Simulation summary

According to r²SCAN+rVV10 with HSE06 band edges, P-3m1 Ag2BaS2(10-11) on Cmcm La3TaO7(110) has a valence-band offset (Ag2BaS2 minus La3TaO7) of 1.43 eV and a conduction-band offset (Ag2BaS2 minus La3TaO7) of -1.51 eV. According to r²SCAN+rVV10 with HSE06 band edges, the Zn2SnO4(001) [spinel (100)]/InGaP2(100) [zincblende (110)] interface has a valence-band offset (Zn2SnO4 minus InGaP2) of -1.93 eV and a conduction-band offset (Zn2SnO4 minus InGaP2) of -0.895 eV. According to r²SCAN+rVV10 with HSE06 band edges, P63/mmc MoTe2(0001) on R-3 MgPdF6(0001) has a valence-band offset (MoTe2 minus MgPdF6) of 3.19 eV and a conduction-band offset (MoTe2 minus MgPdF6) of 0.158 eV. At the r²SCAN+rVV10 with HSE06 band edges level, the NdB3O6(10-1)/Si(100) interface (remark: 4f levels left out) shows a valence-band offset (NdB3O6 minus Si) of -3.12 eV and a conduction-band offset (NdB3O6 minus Si) of 3.21 eV. At the r²SCAN+rVV10 with HSE06 band edges level, Cmcm BaZnOS(010) on F-43m AlSb(100), fit 2 shows a valence-band offset (BaZnOS minus AlSb) of -2.22 eV and a conduction-band offset (BaZnOS minus AlSb) of -0.397 eV. According to r²SCAN+rVV10 with HSE06 band edges, the PdSe(001)/Cu2ZnGeTe4(001) interface has a valence-band offset (PdSe minus Cu2ZnGeTe4) of -0.478 eV and a conduction-band offset (PdSe minus Cu2ZnGeTe4) of 0.0406 eV. According to r²SCAN+rVV10 with HSE06 band edges, the KCl(100)/SnF3(100) interface has a valence-band offset (KCl minus SnF3) of -0.0333 eV and a conduction-band offset (KCl minus SnF3) of 2.59 eV. According to r²SCAN+rVV10 with HSE06 band edges, the MgSb2O6(100)/TiO2(100) (P42/mnm) interface has a valence-band offset (MgSb2O6 minus TiO2) of -0.425 eV and a conduction-band offset (MgSb2O6 minus TiO2) of -0.528 eV. According to r²SCAN+rVV10 with HSE06 band edges, P-3m1 ZrSe2(0001) on P42/mnm CoF2(100) has a valence-band offset (ZrSe2 minus CoF2) of 2.00 eV and a conduction-band offset (ZrSe2 minus CoF2) of -2.12 eV. At the r²SCAN+rVV10 with HSE06 band edges level, the Ba3V2O8(0001)/CaF2(111) interface shows a valence-band offset (Ba3V2O8 minus CaF2) of 2.65 eV and a conduction-band offset (Ba3V2O8 minus CaF2) of -1.50 eV. At the r²SCAN+rVV10 with HSE06 band edges level, the SrO(100)/ScNbO4(110) interface shows a valence-band offset (SrO minus ScNbO4) of 2.13 eV and a conduction-band offset (SrO minus ScNbO4) of 1.77 eV. According to r²SCAN+rVV10 with HSE06 band edges, the MgSc2S4(100)/BiOCl(001) interface has a valence-band offset (MgSc2S4 minus BiOCl) of 2.30 eV and a conduction-band offset (MgSc2S4 minus BiOCl) of 1.54 eV.